Computed values

When hexagonal NaBaBi (P-62m) is calculated with r2SCAN+rVV10, the hole mass (in the ab plane) is 0.87 m_e and the hole mass (along c) is 0.14 m_e.
We ran r2SCAN on orthorhombic Li3Y3ZrO8 (C222) and found that its hole mass (along c) is 2.3 m_e, its hole mass (along a) is 3.3 m_e and its hole mass (along b) is 7.3 m_e.